First-principles data

| crystal | symmetry | system | method | remark | result |
|---|---|---|---|---|---|
| a 6-atom W cluster on bare GaN(10-10) | - | lowest form found, unreacted with the surface | rev-vdW-DF2 | the same calculation in r2SCAN+rVV10 missed its lab check; the intact adatom is only metastable; a larger cell may hold a lower, longer shape | per-atom dissociation energy of the supported cluster into isolated adatoms 1.46 eV |
| wurtzite AlN | P63mc | Ca on Al's site next to Ge on Al's site, charge 0, atom: Ca with 4 N at 2.18 to 2.24 Å, part of the defect | PBEsol ΔSCF on r²SCAN geometries | such values missed their lab check, which had only other elements | Ca 2p XPS chemical shift vs. Ca on the Al site (q = -1) 0.56 eV |